DFT (r2SCAN) gives F trapped at a vacancy of V in V2N [P-31m] (F next to 3 V and 1 N) a smallest ħω of the three localized F modes in a rigid host lattice of 28 meV, a F vibrational energy ħω (middle of three modes, frozen host lattice) of 33 meV and a highest vibrational mode energy ħω of F (host atoms fixed) of 58 meV.
DFT (r2SCAN) gives the fluorine interstitial (F<sub>i</sub>) in Pd [Fm-3m, #225] (ground-state configuration, F adjacent to 4 Pd) (remark: run without spin, though r2SCAN would give the crystal moments) a smallest ħω of the three localized F modes in a rigid host lattice of 40 meV, a F vibrational energy ħω (middle of three modes, frozen host lattice) of 40 meV and a highest vibrational mode energy ħω of F (host atoms fixed) of 40 meV.
DFT (r2SCAN) predicts that F trapped at a vacancy in Nb [Im-3m, #229] (nearest neighbors of F: 5 Nb) has a smallest ħω of the three localized F modes in a rigid host lattice of 29 meV, a F vibrational energy ħω (middle of three modes, frozen host lattice) of 29 meV and a highest vibrational mode energy ħω of F (host atoms fixed) of 38 meV.
DFT (r2SCAN) predicts that fluorine interstitial migration in TiB<sub>2</sub> [P6/mmm, #191] (F in 2-fold B coordination at the rate-determining saddle point for three-dimensional diffusion) has a lower vibrational energy ħω of F perpendicular to the migration path (host atoms fixed) of 54 meV and a vibrational quantum of F for the higher of two modes orthogonal to the reaction coordinate (rigid host) of 98 meV.